Simulation summary

r2SCAN with semicore states gives an O atom (bonded to 2 In and 1 Ga at 1.87 to 2.13 Å) in InGaZnO4 (amorphous, low density, 5.24 g/cm³) (defect-free, quenched sample 2) (remark: such values missed their lab check; a learned potential made the glass) a ¹⁷O quadrupole coupling constant (C_Q) of 5.34 MHz.